DFT results

Calculations on Pt<sub>5</sub>W (Cmmm, No. 65) with WC (remark: doubtful: it includes the strain energy of another functional's geometry) yield an enthalpy of formation of -0.2 eV/atom.

With DFT-LDA, we obtain for xenotime-type AsO<sub>4</sub>Sc a theoretical bandgap of 3.9 eV.

Calculations on Pt<sub>3</sub>Te<sub>2</sub> (R32, No. 155) with PET-MAD-S 1.6 (machine-learned potential) yield an enthalpy of formation of -0.2 eV/atom.

With PBEsol+SOC, we obtain for a thin film exposing the (0001) face of Au<sub>4</sub>Nb (≈12-Å-thick layer, film plane {111} in the underlying cubic frame, outermost Au exchanged for Ni) an electronic density of states near the Fermi level (within about 0.2 eV) of 1.717 states/eV per atom, a max. atomic spin moment m<sub>s</sub> of 0.590 μB and a maximum absolute local orbital moment of 0.084 μB.

With PET-OMat-S+D3(BJ) (machine-learned potential), we obtain for ordered Cs<sub>0.5</sub>Rb<sub>0.5</sub>SrCl<sub>3</sub> (Cmmm, No. 65) (remark: doubtful: the cell and its end members may not have kept one structure) a mixing enthalpy with respect to P4/mbm CsSrCl<sub>3</sub> and P4/mbm RbSrCl<sub>3</sub> of 1.488 meV atom⁻¹.

With GGA-PBEsol, we obtain for the (001) surface of ZnTa2O6 (P42/mnm) (13.7 Å film) an E<sub>vac</sub> − E<sub>VBM</sub> of 7.3 eV.

Calculations on a Ge<sub>P</sub> center (site 3 of 3) in Al<sub>3</sub>Ga<sub>4</sub>P<sub>7</sub> (R3, No. 146) (1 in every 21 substituted) with r²SCAN yield a substitutional energy of 2.0 eV.

Calculations on an In<sub>Ta</sub> center in S<sub>2</sub>Ta (R-3m, No. 166) (1 in every 8 substituted) with rVV10 yield a substitutional energy of 2.6 eV.